DFT results

At the r2SCAN+U level, Li₂CuCl₄ in #12 shows a mean spins with what they induce (Cu) of 1 μB.
At the r2SCAN level, La₃OsO₇ in #63 shows a mean spins with what they induce (Os) of 2.78 μB.
At the r2SCAN level, C₂H₈MnN₁₀ in #4 shows a mean spins with what they induce (Mn) of 4.93 μB.
At the r2SCAN level, MnF₃ in #221 shows a mean spins with what they induce (Mn) of 3.99 μB.
According to r2SCAN+rVV10, C16H6O10V2 in I4122 has a mean spins with what they induce (V) of 1 μB.
According to r2SCAN, K₃AgMn₂Cl₉ in #164 has a mean spins with what they induce (Mn) of 4.49 μB.
At the r2SCAN+U level, Fe(SeO3)2 in P21/c shows a mean spins with what they induce (Fe) of 4 μB.
According to r2SCAN, SmCoGe in Pnma has a mean spins with what they induce (Co) of 1.23 μB.
According to r2SCAN, FePtPaO₆ in #163 has a mean spins with what they induce (Fe) of 4.93 μB.
At the r2SCAN+U level, Ta2VO6 in P42/mnm shows a mean spins with what they induce (V) of 3 μB.
According to r2SCAN, CoRhAs in P4/nmm has a mean spins with what they induce (Co) of 0.84 μB.
At the r2SCAN level, Ba₂RhTiO₆ in #225 shows a mean spins with what they induce (Rh) of 1 μB.